Simulation summary

At the r²SCAN level, CuBS2 (Pna2_1, No. 33) shows a density of 4.07 g/cm3, an energy relative to the most stable decomposition products of -12 meV atom⁻¹ and a cohesive energy Ec of 4.44 eV/atom.
According to r²SCAN, the (1 0 0) face of Cu6Zn7Al4Se8S8 (P1, No. 1) has a surface energy per unit area of 0.49 J/m2.